DFT results

Sc8CuGa2 in C2/m was studied in r²SCAN, where its Sc 3d PDOS at EF (states/eV/Sc atom) equals 0.73, its Cu 3d PDOS at EF (states/eV/Cu atom) equals 0.13, its Ga 4s PDOS at EF (states/eV/Ga atom) equals 0.009 and its Ga 4p PDOS at EF (states/eV/Ga atom) equals 0.14.

Within r²SCAN+U, Fr6NiSi2O8 in P-1 is found to have an n-type DOS effective mass of 0.83 m0, an effective DOS Nc (T = 300 K) of 1.9e+19 cm^-3, an E_CB2 − E_CB1 of 0.02 eV, an effective mass of a hole (m*h) of 30 m0, a m*_DOS,h of 16 m0 and a valence band effective density of states Nv at 300 K of 1.7e+21 cm^-3.

orthorhombic Nb₁₁Ru in Immm, #71 was studied in r²SCAN, where its formation enthalpy equals -0.09 eV per atom.

Within r²SCAN+rVV10, La2YZrO in P4/mmm is found to have an occupation n_5d per La atom of 2.3, a band center ε_5d − EF of occupied La states of -1.30 eV, an occupation n_4f per La atom of 0.1, a band center ε_4f − EF of occupied La states of -1.50 eV, an occupation n_4d per Y atom of 1.7 and a band center ε_4d − EF of occupied Y states of -1.72 eV.

Within r²SCAN+rVV10, monoclinic K₈O₃I₂ in C2/m, #12 is found to have an occupation n_3p per K atom of 6.0, a potassium 3p band centre (filled states only, valence band top at zero) of -13.54 eV, an occupation n_2p per O atom of 5.4, an oxygen 2p band centre (filled states only, valence band top at zero) of -0.24 eV, an occupation n_5p per I atom of 5.7 and an iodine 5p band centre (filled states only, valence band top at zero) of -3.23 eV.

Within r²SCAN+U+rVV10, monoclinic SrAg₂MnBr₈ in P2/m, #10 is found to have an occupation n_4d per Ag atom of 9.7, a band center ε_4d − EF of occupied Ag states of -3.10 eV, an occupation n_3d per Mn atom of 5.2, a band center ε_3d − EF of occupied Mn states of -3.77 eV, an occupation n_4p per Br atom of 5.5 and a band center ε_4p − EF of occupied Br states of -2.20 eV.

Within r²SCAN, tetragonal Ag₉ZnIn₂ in P4/mmm, #123 is found to have a ħω_p (intraband, unscreened) of 7.62 eV, a smallest principal Drude plasma energy ħω_p of 6.84 eV, a LSPR quality factor −ε′/ε″ (λ = 633 nm) of 2.8, a total solar absorptance of an opaque surface of 15 %, a light transmittance τv of a 10 nm layer of 37 % and a bandwidth of hyperbolic dispersion of 0.00 eV.

orthorhombic LaZn₂GaGe in Imm2, #44 was studied in r²SCAN, where its mean Bader atomic volume of lanthanum equals 22.8 Å^3, its mean Bader atomic volume of zinc equals 16.9 Å^3, its mean Bader atomic volume of gallium equals 18.5 Å^3 and its mean Bader atomic volume of germanium equals 22.9 Å^3.

Within r²SCAN+U, orthorhombic TbCrO₃ in Pnma, #62 is found to have a second-order elastic constant C44 of 95.0 GPa, a second-order elastic constant C55 of 122 GPa and a second-order elastic constant C66 of 124 GPa.

monoclinic InTi₂I₆ in C2, #5 was studied in r²SCAN+U+rVV10, where its volume per atom equals 38.4 Å³/atom.

cubic K₁₀SrSn₁₂ in I4̄3m, #217 was studied in r²SCAN, where its distance to the convex hull equals 0.0 meV per atom, its cohesive energy per atom equals 2.57 eV per atom, its density equals 3.57 g/cm^3 and its formation energy with SOC equals -0.417 eV per atom.

Within r²SCAN+SOC, monoclinic C₁₄H₁₂ClCuN₂O₄ in C2/c, #15 is found to have an energy separation of the spin-split valence bands of 0.00 meV, a coefficient α of the SOC-induced valence-band spin splitting of 0.00 eV Å, a conduction-band spin splitting of 0.00 meV and a spin-splitting coefficient αCB of 0.00 eV Å.

Within r²SCAN shifted to the HSE06 gap, tetragonal Ag₅ZnF₈ in I4̄, #82 is found to have an ordinary index no at 589 nm (E ⊥ c) of 3.88 and an index of refraction along c at a wavelength of 589 nm of 1.87.

hexagonal BN in P6₃/mmc, #194 was studied in r²SCAN+SOC, where its energy separation of the spin-split valence bands equals 0.00 meV, its coefficient α of the SOC-induced valence-band spin splitting equals 0.00 eV Å, its conduction-band spin splitting equals 0.00 meV and its spin-splitting coefficient αCB equals 0.00 eV Å.

Within r²SCAN+U, hexagonal AgCoO₂ in P6₃/mmc, #194 is found to have a Co–O nearest-neighbor distance of 1.91 Å and an Ag–O nearest-neighbor distance of 2.10 Å.

Within r²SCAN, orthorhombic NdPmAl₂O₆ in Imm2, #44 is found to have an a-axis electron effective mass of 0.45 m0, a me* along b of 0.64 m0 and an electron effective mass along [001] of 0.72 m0.